{"compound": "Ag1 Cu8", "space_group": "R-3, No. 148", "method": "SOGGA", "DOS within ~0.2 eV of EF [states/eV per atom]": 0.304}
{"compound": "H1 Rh1 S2", "space_group": "Pmn2_1, No. 31", "method": "PBEsol+DMFT", "max. long-lived d moment (PM state) [Bohr magnetons]": 0.000, "max. instantaneous d moment [Bohr magnetons]": 1.172}
{"compound": "(100) Cs3 O4 Ta1 surface", "space_group": "I-42m, No. 121", "system": "6.1 Å thick", "method": "r2SCAN", "specific surface energy [J m⁻²]": 0.19}
{"compound": "Eu1 Ge2 Rh2", "space_group": "I4/mmm, No. 139", "method": "r2SCAN", "DOS within ~0.2 eV of EF [states/eV per atom]": 0.678, "degree of spin polarisation around EF [%]": 55.76, "largest local spin magnetic moment μ_spin [Bohr magnetons]": 6.822}
{"compound": "NaCl-type YbP", "system": "neutral phosphorus self-interstitial (P_i), periodic cell with 32 atoms", "method": "PBEsol", "DOS within ~0.4 eV of EF [states/eV per atom]": 4.989}
{"compound": "Ir5 Ti6 W1", "space_group": "Cmmm, No. 65", "system": "neutral iridium monovacancy (V_Ir) (site 1 of 3), periodic cell with 36 atoms", "method": "PBEsol", "DOS within ~0.4 eV of EF [states/eV per atom]": 0.701}
{"compound": "Ge5 Si7", "space_group": "Pm, No. 6", "system": "neutral germanium monovacancy (V_Ge) (site 2 of 5), 24-atom simulation cell, Si-rich chemical potentials", "method": "r2SCAN", "ΔEf [eV]": 3.08}
{"compound": "SrAu2Ga", "space_group": "P63/mmc", "method": "PET-OMAD-S (machine-learned potential)", "bulk modulus B [GPa]": 56}
{"compound": "LaYNb2O8", "space_group": "I-4", "method": "optB88-vdW", "remark": "doubtful", "effective mass of electrons [m_e]": 3.18}
{"compound": "EuZn2Sn2", "space_group": "P4/nmm", "system": "(100) surface, 6.8 Å film", "method": "HISS", "E_vac − EF [eV]": 4.32}
{"compound": "Ge2 La1 Rh1 Zn1", "space_group": "I-4m2, No. 119", "system": "neutral germanium monovacancy (V_Ge), 25-atom simulation cell, with respect to the elemental phases", "method": "HSE06", "remark": "doubtful: it includes the strain energy of another functional's geometry", "ΔEf [eV]": 1.71}
{"compound": "C1 Ge9", "space_group": "R3m, No. 160", "method": "PET-OMAD-S (machine-learned potential)", "C44 [GPa]": 37.58, "ν_VRH": 0.265, "empirically estimated Vickers hardness [GPa]": 6.157, "isotropic aggregate VP [km s⁻¹]": 4.861, "vt (polycrystal) [km s⁻¹]": 2.751, "Debye temperature (elastic) [K]": 332.7}
{"compound": "TaO2", "space_group": "P21/c", "experiment": "TaO2 (tetragonal, P42/mnm): density = 10 g/cm³ (298 K)", "method": "HSE06", "lattice parameter a [Å]": 5.684, "lattice constant b [Å]": 4.859, "length of lattice vector c [Å]": 5.701, "ρ [g/cm3]": 10.12, "average nearest-neighbor distance [Å]": 1.972, "conventional unit-cell parameter β [deg]": 117.4}
{"compound": "(10-11) Ag2 Cu2 In1 surface", "space_group": "R-3m, No. 166", "system": "5.0 Å thick", "method": "PET-OMat-S (machine-learned potential)", "specific surface energy [J m⁻²]": 0.61}
{"compound": "(10-10) Br2 Cs1 I1 surface", "space_group": "R-3m, No. 166", "system": "3.7 Å thick", "method": "HSE12", "remark": "doubtful: a label or description may not fit the structure that was computed", "calculated bandgap energy [eV]": 4.06}
{"compound": "AlBN2", "space_group": "Imm2", "system": "In substituting for B (site 3 of 3), 25% In", "method": "r2SCAN+D3(BJ)", "calculated largest eigenvalue gap in the neighborhood of the Fermi level [eV]": 1.758, "calculated highest occupied to lowest unoccupied eigenvalue gap [eV]": 1.758}
{"compound": "Al2 Ga1 In1 P4", "space_group": "I-4, No. 82", "system": "neutral indium self-interstitial (In_i), periodic cell with 32 atoms", "method": "TM", "calculated largest eigenvalue gap in the neighborhood of the Fermi level [eV]": 0.447, "calculated highest occupied to lowest unoccupied eigenvalue gap [eV]": 0.000}
{"compound": "Mo2 Se6 Ta1", "space_group": "Cm, No. 8", "method": "vdW-DF2", "DOS within ~0.4 eV of EF [states/eV per atom]": 0.391}
{"compound": "H1 Rb1 S1", "space_group": "P2_1/m, No. 11", "system": "neutral hydrogen monovacancy (V_H), periodic cell with 36 atoms", "method": "r2SCAN", "calculated largest eigenvalue gap in the neighborhood of the Fermi level [eV]": 2.865, "calculated highest occupied to lowest unoccupied eigenvalue gap [eV]": 0.843}
{"compound": "Ni6In2N", "space_group": "Fm-3m", "system": "neutral N vacancy, 36-atom cell", "method": "r2SCAN", "average outward displacement of the defect's nearest neighbors [Å]": -0.006, "maximum host-atom displacement [Å]": 0.050}
{"compound": "(11-20) Co1 Ir1 Ni1 Rh1 surface", "space_group": "R3m, No. 160", "system": "3.9 Å thick", "method": "HSE06", "remark": "doubtful: it includes the strain energy of another functional's geometry", "specific surface energy [J m⁻²]": 2.17}
{"compound": "Al5 Ni2 Rh1 Ru2", "space_group": "P4mm, No. 99", "method": "HSE06", "calculated bandgap energy [eV]": 0.00}
{"compound": "Co4 Fe1 Ir1", "space_group": "Pmmm, No. 47", "method": "SevenNet-l3i5 (machine-learned potential)", "remark": "not the ground state", "lowest optical-branch frequency at the BZ center (negative for an imaginary mode) [cm-1]": -140.0}
{"compound": "(11-20) Cr1 N1 surface", "space_group": "P6_3/mmc, No. 194", "system": "6.6 Å thick", "method": "r2SCAN", "remark": "doubtful: it includes the strain energy of another functional's geometry", "specific surface energy [J m⁻²]": 2.30}